Computed values

Task: estimate the BEEF-vdW result for Co₆CuAg₂Al₆ (Fmmm) (remark: doubtful: it includes the strain energy of another functional's geometry).
Answer: mixing enthalpy with respect to I4/mmm Co₂CuAl₂ and I4/mmm Co₂AgAl₂ 13.25 meV per atom